Calculated properties

an intermediate of the gas-phase ligand exchange AlH(CH3)2 + Al(C2H5)3 → AlH(C2H5)(CH3) + Al(C2H5)2(CH3), singlet, with both the old and the new bonds | ωB97X-D3(BJ) | ΔS with respect to the free reactants at 298 K and 1 bar -204.8 J/(mol K) | length of the additional Al–Al bond between the two reactants 2.54 Å | additional inter-reactant Al–Al bond order (Mayer) 0.21 | q<sub>Hirshfeld</sub> (first reactant fragment) -0.02 e
CoCl···SiH<sub>3</sub>Cl product complex formed by gas-phase abstraction from CoCl<sub>2</sub> by SiH<sub>3</sub>, triplet state | ωB97X-D3(BJ) | ΔS with respect to the free reactants at 298 K and 1 bar -141.4 J/(mol K) | additional inter-reactant Co–Si bond distance 2.22 Å | MBO of the extra Co–Si bond between the two reactants 0.64 | additional inter-reactant Co–H bond distance 1.77 Å | MBO of the extra Co–H bond between the two reactants 0.30 | q<sub>Hirshfeld</sub> (first reactant fragment) -0.27 e
intermediate in the gas-phase ligand-exchange reaction InF3 + AlCl3 → InClF2 + AlCl2F, singlet state, old and new bonds both present | ωB97X-D3(BJ) | ΔS with respect to the free reactants at 298 K and 1 bar -157.7 J/(mol K) | q<sub>Hirshfeld</sub> (first reactant fragment) -0.01 e
the reactant complex of the gas-phase reaction Al(CH3)3 + Si(OH)(OSiH3)3 → Al(OSi(OSiH3)3)(CH3)2 + CH4, singlet; second reactant: a molecular model of a lone silanol; surface modeled: silica | ωB97X-D3(BJ) | ΔS with respect to the free reactants at 298 K and 1 bar -196.6 J/(mol K) | q<sub>Hirshfeld</sub> (first reactant fragment) -0.24 e
reactant complex of the gas-phase reaction Si(CH3)3(N(CH3)2) + Si(OH)2(OSiH3)2 → Si(CH3)3(OSi(OH)(OSiH3)2) + HN(CH3)2, singlet; second reactant: a molecular model of a geminal silanol; surface modeled: silica | ωB97X-D3(BJ) | ΔS with respect to the free reactants at 298 K and 1 bar -199.2 J/(mol K) | q<sub>Hirshfeld</sub> (first reactant fragment) 0.16 e
gas-phase pre-insertion complex of TaI<sub>5</sub> and SiF<sub>2</sub> leading to Ta(SiF<sub>2</sub>I)I<sub>4</sub>, total electron spin 0 | ωB97X-D3(BJ) | ΔS with respect to the free reactants at 298 K and 1 bar -159.7 J/(mol K) | additional inter-reactant Ta–F bond distance 2.22 Å | MBO of the extra Ta–F bond between the two reactants 0.30 | q<sub>Hirshfeld</sub> (first reactant fragment) 0.09 e
intermediate of the gas-phase ligand exchange HfCl4 + Al(N(CH3)2)3 → Hf(N(CH3)2)Cl3 + Al(N(CH3)2)2Cl, S = 0, new bonds formed and old bonds not yet broken | ωB97X-D3(BJ) | ΔS with respect to the free reactants at 298 K and 1 bar -193.1 J/(mol K) | additional inter-reactant Hf–N bond distance 2.36 Å | MBO of the extra Hf–N bond between the two reactants 0.49 | q<sub>Hirshfeld</sub> (first reactant fragment) -0.17 e
the reactant complex of the gas-phase reaction MoO2Br2 + SiF(OSiH3)3 → MoO(OSi(OSiH3)3)Br2F, singlet; second reactant: a molecular model of a fluoride; surface modeled: silica | ωB97X-D3(BJ) | ΔS with respect to the free reactants at 298 K and 1 bar -194.2 J/(mol K) | additional inter-reactant Mo–O bond distance 2.51 Å | MBO of the extra Mo–O bond between the two reactants 0.15 | q<sub>Hirshfeld</sub> (first reactant fragment) 0.04 e
reactant complex of the gas-phase reaction CH3C(O)OH + Si(NH2)4 → NH3 + Si(NH2)3(OC(O)(CH3)), singlet; second reactant: a molecular model of an amino group; surface modeled: silicon nitride | ωB97X-D3(BJ) | ΔS with respect to the free reactants at 298 K and 1 bar -148.0 J/(mol K) | q<sub>Hirshfeld</sub> (first reactant fragment) -0.09 e
intermediate in the gas-phase exchange of ligands between Co(CH<sub>2</sub>CHCH<sub>2</sub>)(CO)<sub>3</sub> and AlH<sub>3</sub> to give CoH(CO)<sub>3</sub> and AlH<sub>2</sub>(CH<sub>2</sub>CHCH<sub>2</sub>), singlet, both breaking and forming bonds present, off the reaction path | ωB97X-D3(BJ) (ωB97X-V for some structures) | ΔS with respect to the free reactants at 298 K and 1 bar -145.9 J/(mol K)
the reactant complex of the gas-phase abstraction Ru(CH2CHCHCH2)(PhEt) + H → Ru(cyclo[C(CHCH3)CHCHCHCHCH])(CH2CHCHCH2) + H2, doublet; PhEt: ethylbenzene | ωB97X-D3(BJ) | ΔS with respect to the free reactants at 298 K and 1 bar -95.5 J/(mol K) | additional inter-reactant Ru–H bond distance 1.62 Å | MBO of the extra Ru–H bond between the two reactants 0.82 | q<sub>Hirshfeld</sub> (first reactant fragment) 0.11 e | integrated spin density on the atoms of reactant 1 0.91
the reactant complex of the gas-phase abstraction Ni(tmeda)Cl2 + H → Ni(CH3N(CH2)CH2CH2N(CH3)CH3)Cl2 + H2, doublet; tmeda: tetramethylethylenediamine | ωB97X-D3(BJ) | ΔS with respect to the free reactants at 298 K and 1 bar -115.8 J/(mol K) | additional inter-reactant Ni–H bond distance 1.41 Å | MBO of the extra Ni–H bond between the two reactants 0.80 | q<sub>Hirshfeld</sub> (first reactant fragment) -0.02 e | integrated spin density on the atoms of reactant 1 1.10
the reactant complex of the gas-phase protolysis Ni(acac)2 + N2H4 → Ni(NH2NH)(acac) + Hacac, triplet; Hacac: acetylacetone (enol), acac: acetylacetonate | ωB97X-D3(BJ) (remark: a ground state's spin is unsure) | ΔS with respect to the free reactants at 298 K and 1 bar -159.3 J/(mol K)
the product complex of the gas-phase protolysis InF3 + HCl → InClF2 + HF, singlet | ωB97X-D3(BJ) | ΔS with respect to the free reactants at 298 K and 1 bar -118.5 J/(mol K) | additional inter-reactant F–H bond distance 1.56 Å | MBO of the extra F–H bond between the two reactants 0.15 | q<sub>Hirshfeld</sub> (first reactant fragment) 0.02 e
reactant complex of the gas-phase ligand exchange Mo(CH2CHCH2)Cp(CO)2 + AlH3 → MoH(CH2CHCH2)(CO)2 + AlH2Cp, total electron spin 0 | ωB97X-D3(BJ) | ΔS with respect to the free reactants at 298 K and 1 bar -132.9 J/(mol K) | additional inter-reactant O–Al bond distance 2.03 Å | MBO of the extra O–Al bond between the two reactants 0.40 | q<sub>Hirshfeld</sub> (first reactant fragment) 0.28 e
post-reaction complex of the ligand exchange InF<sub>3</sub> + Al(CH<sub>3</sub>)<sub>3</sub> → In(CH<sub>3</sub>)F<sub>2</sub> + Al(CH<sub>3</sub>)<sub>2</sub>F in the gas phase, total electron spin 0 | ωB97X-D3(BJ) | ΔS with respect to the free reactants at 298 K and 1 bar -161.2 J/(mol K) | additional inter-reactant F–Al bond distance 1.82 Å | MBO of the extra F–Al bond between the two reactants 0.63 | q<sub>Hirshfeld</sub> (first reactant fragment) -0.06 e